First-principles data

Al3GaP4 in #215, Al_P[0], 32-atom cell / WC / net spin magnetic moment per cell: 2 μ_B / largest local spin magnetic moment μ_spin: 0.190 μ_B
Sc3Ga2B4Al3N12 in #143 / optB88-vdW / calculated energy band gap: 2.01 eV
BN in #187, two-dimensional (2D) nanosheet, 1 layer / GLLB-SC (remark: doubtful) / conduction-band effective mass: 0.56 m_0
Ni3In2Bi2 in #12, (001) surface plane, 10.2 Å film / r²SCAN / nearest-neighbor distance averaged over all atoms: 2.587 Å / slab thickness between the outermost nuclei: 8.062 Å / shortest interatomic distance: 2.556 Å
LiTaO3 in #12 / HSE06 / calculated energy band gap: 5.78 eV [experiment: LiTaO3 (R3c): band gap 4.6 eV]
In2GaS3, sheet / PET-OMat-S (machine-learned potential) (remark: doubtful: the cell and its end members may not have kept one structure) / alloy formation energy referenced to the corresponding InS and GaS sheets: 6.575 meV per atom
SnGeO4 in #65 / PBE+D3 / calculated energy band gap: 0.65 eV
L12-ordered PtFe3, (111) surface plane, 8.6 Å film / MEAM (force field) / surface energy: 2.32 J/m^2